Computed values

m-hafnium dioxide, O_i-Ti_Hf
functional: DFT-r2SCAN
metastable ε(0/1-) − Ev: 1.78 eV
metastable ε(1-/2-) − Ev: 1.33 eV